First-principles data

crystal & symmetry & theory & result \\
\hline
In3NpBr7 & Cm & r2SCAN+rVV10 shifted to the HSE06 gap & computed onset above band gap 0.23 eV; onset of direct absorption at 10 per μm 1.37 eV; direct absorption at 589 nm 2.0 per μm; efficiency of an ideal solar cell 0.5 μm thick by direct absorption 26.2 % \\
Tl$_{3}$TiOF$_{5}$ & P1 & r2SCAN shifted to the HSE06 gap & computed onset above band gap 0.44 eV; efficiency of an ideal solar cell 0.5 μm thick by direct absorption 0.0 % \\
KFeVS$_{3}$ & P2$_{1}$/m & r2SCAN shifted to the HSE06 gap & computed onset above band gap 0.21 eV; onset of direct absorption at 10 per μm 2.15 eV; direct absorption at 589 nm 7.8 per μm; efficiency of an ideal solar cell 0.5 μm thick by direct absorption 24.0 % \\
Cu$_{3}$ZnF$_{8}$ & P1 & r2SCAN shifted to the HSE06 gap & computed onset above band gap 0.06 eV \\
NaAuPaTe$_{3}$ & P2$_{1}$/m & r2SCAN+rVV10 shifted to the HSE06 gap & computed onset above band gap 0.16 eV; onset of direct absorption at 10 per μm 2.23 eV; direct absorption at 589 nm 8.0 per μm; efficiency of an ideal solar cell 0.5 μm thick by direct absorption 22.2 % \\
KNaBiCl$_{6}$ & P312 & r2SCAN+rVV10 shifted to the HSE06 gap & computed onset above band gap 0.07 eV; onset of direct absorption at 10 per μm 0.94 eV; direct absorption at 589 nm 7.8 per μm; efficiency of an ideal solar cell 0.5 μm thick by direct absorption 15.0 % \\
V$_{2}$O$_{4}$(OH) & C2/m & r2SCAN+U shifted to the HSE06 gap & computed onset above band gap 0.12 eV; direct absorption at 589 nm 9.7 per μm \\
Cs$_{8}$Br$_{4}$Cl$_{3}$ & C2/m & r2SCAN+rVV10 shifted to the HSE06 gap & computed onset above band gap 0.20 eV; onset of direct absorption at 10 per μm 1.59 eV; direct absorption at 589 nm 3.9 per μm; efficiency of an ideal solar cell 0.5 μm thick by direct absorption 13.4 % \\
K$_{2}$NaNiF$_{6}$ & I4/mmm & r2SCAN+U shifted to the HSE06 gap & computed onset above band gap 0.08 eV; onset of direct absorption at 10 per μm 5.43 eV; efficiency of an ideal solar cell 0.5 μm thick by direct absorption 2.3 % \\
CsTeF$_{6}$ & R$\bar{3}$m & r2SCAN shifted to the HSE06 gap & computed onset above band gap 0.20 eV; onset of direct absorption at 10 per μm 1.81 eV; direct absorption at 589 nm 0.00 per μm; efficiency of an ideal solar cell 0.5 μm thick by direct absorption 3.0 % \\
NaFeVS$_{3}$ & P2$_{1}$/m & r2SCAN shifted to the HSE06 gap & computed onset above band gap 0.07 eV; onset of direct absorption at 10 per μm 2.09 eV; direct absorption at 589 nm 12 per μm; efficiency of an ideal solar cell 0.5 μm thick by direct absorption 27.6 % \\
K$_{8}$Br$_{4}$Cl$_{3}$ & C2/m & r2SCAN+rVV10 shifted to the HSE06 gap & computed onset above band gap 0.24 eV; onset of direct absorption at 10 per μm 1.12 eV; direct absorption at 589 nm 17 per μm; efficiency of an ideal solar cell 0.5 μm thick by direct absorption 11.0 % \\
Ca$_{2}$CoRuO$_{6}$ & P$\bar{1}$ & r2SCAN+U shifted to the HSE06 gap & computed onset above band gap 0.12 eV; onset of direct absorption at 10 per μm 2.46 eV; direct absorption at 589 nm 0.00 per μm; efficiency of an ideal solar cell 0.5 μm thick by direct absorption 15.0 % \\
Ag3(CO3)2 & P-1 & r2SCAN+rVV10 shifted to the HSE06 gap & computed onset above band gap 0.09 eV; onset of direct absorption at 10 per μm 1.12 eV; direct absorption at 589 nm 26 per μm; efficiency of an ideal solar cell 0.5 μm thick by direct absorption 29.6 % \\
Bi$_{2}$CeK$_{3}$Se$_{6}$ & C2/m & r2SCAN+rVV10 shifted to the HSE06 gap & computed onset above band gap 1.63 eV; onset of direct absorption at 10 per μm 4.53 eV; direct absorption at 589 nm 0.00 per μm; efficiency of an ideal solar cell 0.5 μm thick by direct absorption 1.2 % \\
RbOsV$_{2}$O$_{8}$ & P$\bar{1}$ & r2SCAN shifted to the HSE06 gap & computed onset above band gap 0.07 eV; onset of direct absorption at 10 per μm 2.43 eV; direct absorption at 589 nm 4.0 per μm; efficiency of an ideal solar cell 0.5 μm thick by direct absorption 19.8 % \\
Cs$_{5}$N$_{2}$I$_{4}$ & P2/m & r2SCAN+rVV10 shifted to the HSE06 gap & computed onset above band gap 0.54 eV; direct absorption at 589 nm 0.00 per μm; efficiency of an ideal solar cell 0.5 μm thick by direct absorption 9.4 % \\
Rb$_{2}$LiHg$_{3}$F$_{12}$ & R$\bar{3}$ & r2SCAN shifted to the HSE06 gap & computed onset above band gap 1.07 eV; onset of direct absorption at 10 per μm 3.51 eV; direct absorption at 589 nm 0.00 per μm; efficiency of an ideal solar cell 0.5 μm thick by direct absorption 1.5 % \\
NiGa2S4 & C2 & r2SCAN shifted to the HSE06 gap & computed onset above band gap 0.36 eV; efficiency of an ideal solar cell 0.5 μm thick by direct absorption 10.9 % \\
Ag$_{3}$Bi$_{3}$NpS$_{8}$ & R$\bar{3}$m & r2SCAN shifted to the HSE06 gap & computed onset above band gap 1.11 eV; onset of direct absorption at 10 per μm 2.73 eV; direct absorption at 589 nm 0.79 per μm; efficiency of an ideal solar cell 0.5 μm thick by direct absorption 10.5 % \\
BaCl$_{4}$ & P$\bar{1}$ & r2SCAN+rVV10 shifted to the HSE06 gap & computed onset above band gap 0.15 eV \\
Ba3Sr2As3 & P63/mcm & r2SCAN+rVV10 shifted to the HSE06 gap & computed onset above band gap 0.32 eV; onset of direct absorption at 10 per μm 1.28 eV; efficiency of an ideal solar cell 0.5 μm thick by direct absorption 19.8 % \\
IrMoSe$_{4}$ & P1 & r2SCAN+rVV10 shifted to the HSE06 gap & computed onset above band gap 0.07 eV; onset of direct absorption at 10 per μm 1.72 eV; direct absorption at 589 nm 19 per μm; efficiency of an ideal solar cell 0.5 μm thick by direct absorption 31.2 % \\
CsCuPaTe$_{3}$ & Cmcm & r2SCAN+rVV10 shifted to the HSE06 gap & computed onset above band gap 0.15 eV; direct absorption at 589 nm 2.0 per μm \\